{"compound": "carbon", "system": "freestanding sheet", "method": "MS2", "remark": "doubtful", "work function [eV]": 3.99}